First-principles data

Task: estimate the harmonic transition-state theory on r²SCAN+rVV10//rev-vdW-DF2 result for Mo(CH2CHCH2)4* dissociation to Mo(CH2CHCH2)3* + CH2CHCH2* on CH2CHCH2-precovered Mo(110) (2.9 CH2CHCH2 nm⁻²) (1.75 nm² cell) (remark: the same calculation in rev-vdW-DF2 missed its lab check on clean surfaces' barriers; the layer rearranges into a higher form than its reference, and a lower one may exist; the search may have missed a lower arrangement of the layer; no saddle, and the path may rise further; may be too fast, as any rise to the separated fragments isn't counted).
Answer: base-10 logarithm of the forward reaction rate constant in s⁻¹ at 200 °C 10.5, base-10 logarithm of the forward reaction rate constant in s⁻¹ at 300 °C 11.0 and base-10 logarithm of the forward reaction rate constant in s⁻¹ at 400 °C 11.3

Task: estimate the harmonic transition-state theory on r²SCAN+rVV10//rev-vdW-DF2 result for the reaction CH3OH* → CH3O* + H* on Rh(211) precovered with 1.7 (MeCp) per nm² (1.78 nm² cell) (remark: the same calculation in rev-vdW-DF2 missed its lab check on clean surfaces' barriers; the layer has a lower arrangement that the search missed; the slab's lower magnetic state isn't used).
Answer: base-10 logarithm of the forward reaction rate constant in s⁻¹ at 200 °C 8.6, base-10 logarithm of the forward reaction rate constant in s⁻¹ at 300 °C 9.3, base-10 logarithm of the forward reaction rate constant in s⁻¹ at 400 °C 9.9 and log10 of the reverse rate constant in s⁻¹ at 300 °C, per site at unit coverages 3.7

Task: estimate the harmonic transition-state theory on RPBE//rev-vdW-DF2 result for HCHO* → HCO* + H* on Ru(0001) precovered with 11.8 F/nm² (1.02 nm² cell) (remark: the barrier may be far too high, as the path may not begin at the reactant's lowest pose).
Answer: base-10 logarithm of the forward reaction rate constant in s⁻¹ at 200 °C 1.2, base-10 logarithm of the forward reaction rate constant in s⁻¹ at 300 °C 3.1, base-10 logarithm of the forward reaction rate constant in s⁻¹ at 400 °C 4.5 and log10 of the reverse rate constant in s⁻¹ at 300 °C, per site at unit coverages 13.1

Q: What does harmonic transition-state theory on optB88-vdW//rev-vdW-DF2 give for hfac ligand transfer from SiH2OC(CF3)(CHC(CF3)(O))* to the Ir(100) surface to give SiH2* (hfac: hexafluoroacetylacetonate) (remark: the same calculation in rev-vdW-DF2 missed its lab check on barriers; the saddle is mainly another motion than the bond's breaking; further bonds break past the saddle)?
A: The base-10 logarithm of the forward reaction rate constant in s⁻¹ at 200 °C is 9.7, the base-10 logarithm of the forward reaction rate constant in s⁻¹ at 300 °C is 10.3, the base-10 logarithm of the forward reaction rate constant in s⁻¹ at 400 °C is 10.7 and the log10 of the reverse rate constant in s⁻¹ at 300 °C, per site at unit coverages is 8.1.